Calculated properties

Calculations on the aqueous cleavage of the B-O bond of [BF3-OH]⁻ by HF with H3O⁺ (adduct-free direct pathway, 1 M etchant as a preformed complex, 3 added explicit waters) with PBE0-D3(BJ)/SMD//B3LYP-D4 (remark: this method missed its lab check) yield a log10 of the Eyring rate constant per bond (s⁻¹) at 25 °C and 1 M preassociated etchant of -3.8. Calculations on the reaction Sn(NH2)4* → Sn vacancy + Sn(NH2)4(g) at a top Sn atom (originally bonded to 5 O and 1 F) on fluorinated (110) surface of rutile SnO2 bearing 9.3 F atoms per nm² (surface unit cell of 1.29 nm²) with ωB97M-V//r2SCAN+rVV10 (remark: not checked against measurements; a state is an ion pair, not a neutral adsorbed molecule; a state may be metastable; sensitive to the slab's thickness) yield an E_des of the etch product of 4.10 eV. With binary-encounter-Bethe (BEB) theory on G0W0 levels//ωB97X-D3(BJ), we obtain for gaseous H2O2 (name: hydrogen peroxide) (remark: not checked against measurements) a total cross section for ionization by electron impact at 12 eV of 0.0190 Å², a total cross section for ionization by electron impact at 15 eV of 0.289 Å², a total cross section for ionization by electron impact at 20 eV of 0.964 Å², a total cross section for ionization by electron impact at 30 eV of 2.22 Å², a total cross section for ionization by electron impact at 50 eV of 3.53 Å² and a total cross section for ionization by electron impact at 70 eV of 4.01 Å². Calculations on an oxygen vacancy paired with a calcium-on-zirconium substitution (V(O)–Ca(Zr)) in m-ZrO2 (charge +1, spin 1/2, on the O site with 3 Zr at a mean 2.09 Å, about C1 symmetry, nucleus: O with 3 Zr at 2.05 to 2.22 Å, 2.53 Å from the atom with the most spin) with DD-PBE0 on HSE06 geometries (remark: this charge is never the stable one) yield an a_iso(¹⁷O) of -18.4 MHz, an A_dip(¹⁷O) (A∥ = A_iso + 2A_dip) of -17.6 MHz, a ¹⁷O C_Q of -1.95 MHz and a net unpaired spin inside the atomic Voronoi polyhedron of 0.104 electrons. Calculations on tetragonal (P42/nmc) ZrO2 with Ca on 6.25% of the cation sites and compensating vacancies on 3.12% of the O sites (clamped to the polar phase's (111) plane at -2% biaxial strain, in its own lowest orientation, one quasi-random Zr30Ca2O62 cell) with HSE06 on r2SCAN+rVV10 geometries (remark: the same calculation in r2SCAN+rVV10 missed its lab check; the tetragonal cell is distorted, and is tetragonal only on average) yield an energy relative to the antipolar Pbca film of -28.8 meV per formula unit. With hybrid DFT (HSE06), we obtain for a ruthenium-on-aluminum substitution (Ru(Al)) in corundum (Al2O3) (charge 0, spin 1/2, about C3 symmetry, nucleus: O with 3 Al at 1.82 to 1.96 Å and 1 Ru at 2.01 Å, 2.01 Å from the atom with the most spin, mean of 3 alike) a principal component of A(¹⁷O) with the smallest absolute value of 1.35 MHz, a ¹⁷O principal hyperfine coupling constant (middle by magnitude) of 3.21 MHz, an oxygen-17 hyperfine interaction tensor eigenvalue farthest from zero of -13.2 MHz and a core-polarization contribution to the ¹⁷O isotropic hyperfine coupling constant of 2.57 MHz. With RPBE//rev-vdW-DF2, we obtain for the reaction Al(C2H5)2F* → Al(C2H5)F* + C2H5* on Al-terminated D023-ZrAl3(110) (remark: this method puts whole depositions too far uphill) a Δ_rE for separately adsorbed species of -0.19 eV. With HSE06//r2SCAN+rVV10, we obtain for the removal of one surface atom as GeO(g) on initially bare Si0.5Ge0.5(100)-p(2×2) with buckled dimers after adsorption of 0.8 O per nm² (surface unit cell of 1.23 nm²) (remark: not checked against measurements; a rebuilt layer, which a real surface needn't reach; an upper bound; one random arrangement of the alloy) an E_removal (easiest site found, any ligands from the surface) of 4.74 eV. With r2SCAN+rVV10, we obtain for the reaction Zr(NH2)4* → Zr vacancy + Zr(NH2)4(g) at a top Zr atom (originally bonded to 6 F; already out on the surface, 6.4 Å from its lattice site) on fluorinated m-ZrO2(-111) with 18.0 F/nm² (1.33 nm² cell of a rebuilt version of the surface) (remark: not checked against measurements; a state may be metastable; includes a rearrangement of the surface; the surface has many rebuilt forms, and lower ones may exist; the surface is metastable, as it has a lower form) an E_des of the etch product of 4.63 eV. With DFT-LDA, we obtain for Pca2₁ HfO2 with Mg on 3.12% and Ta on 6.25% of the cation sites (zero stress, single Hf29Ta2MgO64 SQS, single domain, axis 1 ∥ long axis, axis 3 ∥ P (fluorite reference)) (remark: not checked against measurements) a second-order elastic constant C11 of 420 GPa, a second-order elastic constant C22 of 412 GPa, a second-order elastic constant C33 of 397 GPa, a second-order elastic constant C23 of 136 GPa, a second-order elastic constant C13 of 129 GPa and a second-order elastic constant C12 of 167 GPa. With RPBE + harmonic transition-state theory on rescaled r2SCAN geometries and vibrations, we obtain for bromine hopping between interstitial positions in Ni2Si [Pnma] (Br on the Si site with that atom kicked out in the ground state, along the fastest diffusion direction, [001], at 1 bar Br2, assuming a dilute solution and no compound formation) (remark: not checked against measurements; the whole cell distorts with the interstitial, so it may depend much on the cell's size; the small cell strains the interstitial, raising its energy; the small cell strains the saddle, raising its energy; the whole cell distorts at a saddle, so it may depend much on the cell's size; one saddle of the network is mostly a move of host atoms, with an assumed prefactor; an unconverged hop may be higher; a lower path may have been missed) a log10 permeability in atoms/(m·s) at 100 °C of -89.5, a log10 permeability in atoms/(m·s) at 400 °C of -41.9 and a log10 permeability in atoms/(m·s) at 800 °C of -19.8. Calculations on C on O's site next to Si on Hf's site in HfO2 [Pca21] (charge +1, spin 1/2, on the O site with 4 Hf at a mean 2.18 Å, about C1 symmetry, nucleus: C with 1 O at 1.43 Å, 1 Si at 1.85 Å and 2 Hf at 2.35 to 2.82 Å, part of the defect and with the most spin) with hybrid DFT (HSE06) (remark: the electron may be partly the host's own) yield an isotropic ¹³C hyperfine coupling constant of 91.4 MHz, a b(¹³C) (where A∥ = a + 2b) of 69.0 MHz, a net unpaired spin inside the atomic Voronoi polyhedron of 0.725 electrons, a s-orbital spin population in the atom's PAW sphere of 0.026 electrons and a p contribution to the site's PAW-sphere spin magnetisation of 0.369 electrons.